DFT results

2H-GaAs by PBEsol+D3(BJ) → polycrystalline transverse sound velocity 2.808 km/s, θ_D from elastic constants 329.1 K [observed: GaAs (F-43m): transverse speed of sound = 3.35 km/s (single crystal, 300 K, piezoelectrically active shear mode), Debye temperature = 344 K (0 K)]